DFT results

We ran HISS on the (10-10) surface of In3CuPt2La3 in P-62m, hexagonal (slab thickness = 20.0 Å) and found that its work function φ is 2.8 eV.
We ran LDA on a (100) film of PdMnYSi2 (roughly 8 angstroms thick) and found that its work function φ is 4.2 eV.
When a (001) film of Zn2Rh4Sr3 (thickness t ≈ 8 Å (ordered-cell indices)) is calculated with MS0, the work function φ is 2.8 eV.
We ran HSE06 on the (001) surface of Sn3Au3Sr in Pmmn, orthorhombic (slab thickness = 9.5 Å) and found that its work function φ is 4.4 eV.